Simulation summary

crystal, symmetry, system, functional, Mn⁴⁺ ²E emission energy (r2SCAN+U) [eV]
ZnAl2O4 spinel, Fd-3m, -, "r2SCAN+U, scaled to measurement", 1.84
NbInZn2O6, "R3, #146", ion: Mn4+, "r2SCAN+U, scaled to measurement", 1.91
cubic TaRbO3, -, -, "r2SCAN+U, scaled to measurement", 1.73
TaSr5KO8, "Immm, #71", -, "r2SCAN+U, scaled to measurement", 1.90